Lu$_{2}$SSe$_{2}$ (C2/m), C2/m ordering; PBEsol+D3(BJ); directional harmonic mean hole mass ⟨1/m$_{h}$*⟩⁻¹: 0.348 m₀